According to r2SCAN, InK₃Si₂O₇ (space group No. 194) has a mean atomic volume of 14.7 Å3/atom. At the r2SCAN level, Ni₄ScB (space group No. 191) shows a mean atomic volume of 11.4 Å3/atom. According to r2SCAN, Zn₅RhZr₆ (space group No. 71) has a mean atomic volume of 18.2 Å3/atom. According to r2SCAN, Cr₃MnNa₄Se₈ (space group No. 166) has a mean atomic volume of 20.9 Å3/atom.